1. AlCl3, 2D slab: DFT-HSE06 E_vac − E_CBM 1.8 eV
2. RbK2P (space group Fm-3m, No. 225): DFT-PBEsol electron effective mass m* 0.15 mₑ
3. BaPdZnSb2 (110) surface (space group P4/nmm, No. 129), 7.1 Å thin film: DFT-PBEsol γ_surf 0.7 J/m^2
4. ordered Sc0.75In0.25N (space group I4/mmm, No. 139): DFT-HSE06 theoretical min. direct gap 1.800 eV
5. Ni3AlTe4 (space group I-42m, No. 121): PET-OMat-S (machine-learned potential) mean atomic volume 25 A^3/atom
6. EuGe2-type BaSi2, Sc_Ba center, 25% Sc doping: DFT-HSE06 electronic density of states near the Fermi level (within about 0.4 eV) 0.226 states/eV per atom
7. Pd9Cu2Zn (space group P4/mmm, No. 123), neutral H_i center, pure-element reservoirs, 48-atom supercell: PET-OMAD-S (machine-learned potential) formation energy -0.4 eV
8. La2NiCuGe2 (11-20) surface (space group P-6m2, No. 187), 6.2 Å thin film: HISS+SOC work function Φ 3.5 eV
9. Ga3Al5As8 (space group Pm), Cd substituting for Al (site 2 of 5), 1 in 10: PBEsol+D3(BJ) (remark: doubtful: it includes the strain energy of another functional's geometry) ΔE_sub 1.5 eV
10. Na2CdBr4 (space group Cmmm, No. 65), neutral Cd_i center, 28-atom supercell: DFT-r2SCAN maximum displacement of a host atom from its unrelaxed position 0.116 Å
11. Nb5W4Mo (space group P4/mmm): DFT-PBEsol electronic density of states near the Fermi level (within about 0.2 eV) 0.636 states/eV per atom
12. AuCoS2 (space group R-3m, No. 166), Ni_Co center, 1 of 7 replaced: PBEsol+DMFT largest screened d-shell local moment in the paramagnetic phase 0.352 μ_B, largest equal-time local magnetic moment of any d shell 1.273 μ_B
13. SiSe2 (space group P-4m2), sheet, 3 layers: r2SCAN+D3(BJ) electron effective mass m* 0.25 mₑ
14. Ni2AuCuSn4 (space group P-3m1, No. 164), Zn_Sn center (next to 3 Cu and 3 Ni), 1 of 16 replaced: PET-MAD-S 1.6 (machine-learned potential) ΔE_sub 0.7 eV
15. TlCdSbCl6 (space group P312, No. 149): DFT-PBEsol electron effective mass m* 1.16 mₑ
16. ordered In0.75Al0.25N (space group Pmm2, No. 25): DD-RSH-CAM theoretical largest Eg near the Fermi energy 1.360 eV, theoretical energy gap between occupied and unoccupied states 1.360 eV